Computed values

Formula  System  Theory  Remark  Result
trimethyl(pyrrolidino)silane adsorbed on amorphous Al2O3 with 7.2 OH per nm²  coverage 0.90 per nm², intact  r2SCAN+rVV10  one small patch, and a learned potential made the glass; the surface is metastable, as it has a lower form; a bond of the surface opens  deformation energy of the surface 1.10 eV; deformation energy of the adsorbate 0.47 eV; interaction energy of the deformed adsorbate and surface -2.76 eV; nonlocal dispersion term of the adsorption energy -0.64 eV
iPrOH adsorbed on α-cristobalite SiO2(101) with 4.9 single silanols per nm²  coverage 0.61 per nm², intact  r2SCAN+rVV10  -  deformation energy of the surface 0.28 eV; deformation energy of the adsorbate 0.02 eV; interaction energy of the deformed adsorbate and surface -1.22 eV; nonlocal dispersion term of the adsorption energy -0.17 eV
SiH2 on Si(100)-(2×1) with each dimer atom capped by a single Cl  coverage 0.85 per nm², intact  r2SCAN+rVV10  at best metastable, as a reacted form is lower in r2SCAN+rVV10  deformation energy of the surface 0.30 eV; deformation energy of the adsorbate 0.08 eV; interaction energy of the deformed adsorbate and surface -1.38 eV; nonlocal dispersion term of the adsorption energy -0.24 eV; zero-point energy change on adsorption 0.13 eV; highest harmonic wavenumber of the adsorbate 2150 cm-1
TaCl5 adsorbed on the amorphous HfO2 surface carrying 6.7 OH per square nanometre  coverage 0.84 per nm², intact  r2SCAN+rVV10  one small patch, and a learned potential made the glass; a bond of the surface opens  deformation energy of the surface 2.12 eV; deformation energy of the adsorbate 1.46 eV; interaction energy of the deformed adsorbate and surface -6.05 eV; nonlocal dispersion term of the adsorption energy -0.39 eV; zero-point energy change on adsorption 0.02 eV; highest harmonic wavenumber of the adsorbate 375 cm-1
SiMe3(NEt2) adsorbed on TiN(111), with a full layer of O in the places of the next N  coverage 1.08 per nm², intact  r2SCAN+rVV10  an idealized termination; a bond of the surface opens  deformation energy of the surface 1.49 eV; deformation energy of the adsorbate 0.37 eV; interaction energy of the deformed adsorbate and surface -3.07 eV; nonlocal dispersion term of the adsorption energy -0.57 eV
BMe3 adsorbed on bare Cu(111)  coverage 1.14 per nm², intact  r2SCAN+rVV10  -  deformation energy of the surface 0.00 eV; deformation energy of the adsorbate 0.03 eV; interaction energy of the deformed adsorbate and surface -0.52 eV; nonlocal dispersion term of the adsorption energy -0.36 eV
H2O2 adsorbed on the (0001) face of β-Si3N4 carrying 6.0 × 10¹⁴ cm⁻² OH and 6.0 × 10¹⁴ cm⁻² NH  coverage 0.67 per nm², intact  r2SCAN+rVV10  the surface is metastable, as it has a lower form  deformation energy of the surface 0.13 eV; deformation energy of the adsorbate 0.01 eV; interaction energy of the deformed adsorbate and surface -0.88 eV; nonlocal dispersion term of the adsorption energy -0.17 eV; zero-point energy change on adsorption 0.07 eV; highest harmonic wavenumber of the adsorbate 3735 cm-1
atomic fluorine on the bare Mo(110) surface  coverage 0.89 per nm²  r2SCAN+rVV10  -  deformation energy of the surface 0.10 eV; interaction energy of the deformed adsorbate and surface -5.25 eV; nonlocal dispersion term of the adsorption energy -0.08 eV; zero-point energy change on adsorption 0.05 eV; highest harmonic wavenumber of the adsorbate 399 cm-1
MgCp2 adsorbed on bare monoclinic ZrO2(-111)  coverage 0.75 per nm², intact  r2SCAN+rVV10  partly dissociated, with a bond stretched by over 18%  deformation energy of the surface 1.37 eV; deformation energy of the adsorbate 3.02 eV; interaction energy of the deformed adsorbate and surface -6.44 eV; nonlocal dispersion term of the adsorption energy -0.77 eV
GaEt3 adsorbed on Ru(0001), with a quarter layer of O in hcp hollows (2×2)  coverage 0.99 per nm², intact  r2SCAN+rVV10  at best metastable, as a reacted form is lower in r2SCAN+rVV10  deformation energy of the surface 0.07 eV; deformation energy of the adsorbate 0.34 eV; interaction energy of the deformed adsorbate and surface -2.47 eV; nonlocal dispersion term of the adsorption energy -0.89 eV